At the r²SCAN level, cubic cobaltous oxide (Fm-3m, #225) shows a net magnetic moment of 0.0 μB per atom.

According to r²SCAN, Hf2ZrS6 (P-31m, #162) has a net magnetic moment of 0.0 μB per atom.